Simulation summary

* InGaZnO$_4$ in the amorphous phase, O atom (bonded to 2 In and 1 Ga; 3.96 Å from the defect) at an O vacancy holding one H (charge -1; as H on metal; the missing O was bonded to 2 Ga and 1 Zn; nearest metals Ga at 1.9 Å, Zn at 2.1 Å, Ga at 2.7 Å, Ga at 3.1 Å and Zn at 3.4 Å): HSE06 on r²SCAN geometries (remark: such values missed their lab check; a learned potential made the glass; it may ionize in a larger cell; metals trap two of the electrons, and in HSE06 such forms are almost never as stable as charge +1) oxygen-17 quadrupolar coupling C_Q 4.17 MHz